1. cobalt diphosphide in Pnnm: r2SCAN meta-GGA NN P–P separation 2.22 angstrom, first-neighbor distance r(Co–P) 2.23 angstrom
2. BaBe13 in Fm-3c: r2SCAN meta-GGA NN Be–Be separation 2.17 angstrom, first-neighbor distance r(Ba–Be) 3.16 angstrom